Calculated properties

hydroxylated monoclinic ZrO2(-111), with 4.5 bridging OH per nm², surface Zr atom (bonded to 7 O, and to F of the adsorbate; 1.5 Å below the adsorbate-free surface's top heavy atom) beside intact adsorbed HF, coverage 0.75 per nm² by r2SCAN ΔSCF on r2SCAN+rVV10 geometries (remark: its lab check passed, but had no case like this; its calibration, in a metal, may not carry over; at best metastable, as a reacted form is lower; less sure for a transition metal in a compound) => core-level Zr 3d5/2 binding energy (from the vacuum level of the adsorbate-free surface, calibrated to one measured line) 186.48 eV